phonons alone in r2SCAN, at 300 K gives Li2Ir (P6/mmm) an electron λ_mfp (300 K, r2SCAN) of 34.6 nm.

a calculation of effective masses (r2SCAN on HSE06's structure, without spin-orbit coupling) predicts that anti-K2NiF4-type As₂Ca₄O has a mean hole effective mass mh* of 0.77 m₀, a DOS effective mass of electrons mde of 0.38 m₀, an electron effective mass in the lightest direction of 0.24 m₀, an effective electron mass mn* in the direction of largest mass of 1.08 m₀, a vertical energy gap from the conduction band edge to the next band up of 0.64 eV and a hole DOS mass of 1.28 m₀.

r2SCAN meta-GGA gives Ni3InGaS2 (R-3m) a minimum over directions of the r2SCAN phonon-limited resistivity ρ at 300 K of 22.14 micro-ohm cm, a resistivity anisotropy ρ_max/ρ_min (r2SCAN) of 1.58, a phonon-limited resistivity at 77 K from the Ziman formula (r2SCAN) of 4.27 micro-ohm cm, a temperature coefficient of resistivity (TCR) due to electron-phonon scattering at 300 K, calculated with r2SCAN of 0.37 % per K, a τ_Drude(300 K) of 19.5 fs and a ħω_p (r²SCAN) of 3.15 eV.

PBE against the same mixture gives monoclinic Br₂Li₃N₃ (C2/m) (compare: mixture) a PBE decomposition energy Ed (compound minus competing-phase mixture) of 54 meV atom⁻¹.